At the kinetic Monte Carlo on the mean of r²SCAN and BEEF-vdW level, O-covered Ti(0001) prepared by dosing 300 L of O2 at 600 K (remark: a bulk oxide is more stable) shows an O* coverage of 1 ML.
According to CCSD(T) at the basis limit, the insertion of Si(NH2)(SiH3) into the H3Si–OH bond has a well depth of the reactant complex of 11.22 kJ mol⁻¹, an insertion barrier height of 13.20 kJ mol⁻¹ and a ΔrE of -162.74 kJ mol⁻¹.
At the HSE06 + spin-orbit coupling level, the P-doped Si0.5Ge0.5/a-Ti0.50(Si,Ge)0.50 junction (wide sample 4, dopant on Si site 3 in layer 5, 4 neighboring Si) shows a segregation energy E_seg from the bulk of -0.59 eV and a change in n-type Schottky barrier height of -0.375 eV.
According to r²SCAN (VASP, on a learned potential's structure, cutoff ev: 450, mesh ang: 32, semicore: True), a Σ9(114) grain boundary in Mo with substitutional S at the loose site has a segregation energy per point defect of -1.62 eV and a grain boundary energy (GBE) of 0.89 J/m2.
According to r²SCAN (VASP, relaxed, force limit: 0.015), C migration along the Si⁰–Si²⁺–O path at the Si(001)/SiO2 interface (model A, entry 38, Si–Si distance 2.34 Å, Si–O–Si angle 143°) has an E_mig of 3.89 eV.
At the r²SCAN (our DFT code, unrelaxed, k points: 2) level, a-Ti0.50Ge0.50/Ge interface model 1 with B_Ge in plane 2 (site 2, 4 Ge in the first shell) shows a segregation energy E_seg from the bulk of 0.13 eV and a change in n-type Schottky barrier height of 0.293 eV.
At the r²SCAN (VASP, free layers: 3, k points: 12, layers: 7) level, oxygen on a monolayer of Al on Ag on Al(111) at +2% strain shows an energy of adsorption of oxygen at 1/4 ML surface coverage of -4.57 eV and a differential adsorption energy of oxygen on going from 1/4 to 1/2 monolayer of -4.97 eV.
According to LDA (CP2K, on a learned potential's structure, mesh ang: 28, transmission mesh ang: 130), a (10-12)-plane grain boundary in elemental Ru has a specific resistance of 0.539 fΩ m².
According to r²SCAN (our DFT code, unrelaxed, k points: 4), a-Ti0.50Si0.50/Si interface model 26 with B_Si in plane 3 (site 2, 4 Si in the first shell) has a segregation energy E_seg from the bulk of -0.96 eV and a change in n-type Schottky barrier height of 0.290 eV.
According to PET-OMATPES (a learned potential), the Co Σ5(310) grain boundary with C at interstitial site 1 has a segregation energy per point defect of -0.79 eV, a grain boundary energy (GBE) of 0.8 J/m2 and an excess free volume of 0.276 Å.
At the HSE06 + spin-orbit coupling level, S for Si in plane 5 (site 4, with 4 Si as neighbours) at a contact of amorphous Ti0.50(Si,Ge)0.50 on Si0.5Ge0.5, wide sample 5 shows a segregation energy E_seg from the bulk of -0.71 eV and a change in n-type Schottky barrier height of -0.593 eV.
At the DFT (r2SCAN) level, the Rh Σ9(221) grain boundary with C, O and S at interstitial sites 1, 2 and 3 respectively shows an excess free volume of 1.43 Å and a specific resistance of 0.933 fΩ m².
At the LDA (SIESTA, on a learned potential's structure, single-ζ) level, a (10-12) ruthenium grain boundary decorated with an interstitial S atom in void 1 and a substitutional O atom on the dilated lattice site shows a specific resistance of 1.029 fΩ m².
According to r²SCAN (VASP, free layers: 3, k points: 12, layers: 7), O-covered Pd(111) under a strain of +5% has an energy of adsorption of oxygen at 1/4 ML surface coverage of -1.71 eV.
At the MP2 (PySCF) level, the insertion of GeH2 into the H3C–SiH3 bond shows an insertion barrier height of 66.17 kJ mol⁻¹.
According to HSE06 (VASP, on a learned potential's structure), N transfer between bridging O atoms on the same Si⁴⁺ (Si–O–Si angles 137° and 138°) around site 79 in a-SiO2 model A has a hop reaction energy (EFS − EIS) of -0.07 eV.